DFT results

formula & system & functional & remark & result \\
\hline
the Σ31 (651)[-111] symmetric tilt grain boundary in fcc Ir & - & PBEsol + Landauer transport & the same calculation in r2SCAN missed its lab check & AR 0.508 fΩ m²; mean electron reflectance 50.8 %; Landauer–Büttiker conductance per unit area 0.9996 ×10¹⁵ S/m² \\
Σ5 (001) twist grain boundary in CsCl-type RuAl & - & LAK + Landauer transport & the same calculation in r2SCAN missed its lab check on pure metals' clean boundaries; a lower structure may exist & AR 3.01 fΩ m²; mean electron reflectance 79.1 %; Landauer–Büttiker conductance per unit area 0.2627 ×10¹⁵ S/m² \\
CsCl-type NiAl(110) / about 10 Å of melt-quenched TaN / CsCl-type NiAl(110) junction & average of 3 small cells, bottom to top, close-packed directions parallel & r2SCAN + Landauer transport & this method missed its lab check on sharp joins of pure metals; a learned potential made the glass & AR 4.18 fΩ m² \\
Al-terminated θ-CuAl2(110) / Si-terminated fluorite NiSi2(111) junction & sequence from the lowest layer up, 4:7 near-coincidence of surface cells, strains within 2.5%, 9° rotation between one crystal's close-packed rows and the next's & r2SCAN + Landauer transport & this method missed its lab check on sharp joins of pure metals; an idealized interface; a lower structure may exist & AR 2.96 fΩ m²; average electron reflection probability R from the lower CuAl2 side 74.3 %; mean interface reflection probability for electrons from the upper NiSi2 63.4 %; Landauer–Büttiker conductance per unit area 0.2324 ×10¹⁵ S/m² \\